DFT results

Compound  Case  Method  Remark  ¹¹⁵In NQCC (C_Q) [MHz]  η (EFG)
a-InGaZnO₄ (cooling rate 270 K/ps)  In atom (with a share of the trapped electrons; neighbours O at 2.09, 2.23, 2.31 and 2.59 Å; nearest metal Zn at 2.50 Å; 4.33 Å from the defect) at interstitial H (charge -1; as a hydroxyl; nearest metals Ga at 2.5 Å, Zn at 2.6 Å, Ga at 2.6 Å, In at 2.8 Å and Ga at 3.0 Å)  LAK on r2SCAN geometries  such values missed their lab check, which had only other elements; a learned potential made the glass; metals trap two of the electrons, and in HSE06 such forms are almost never as stable as charge +1; includes a lasting rearrangement of the glass  -478  0.18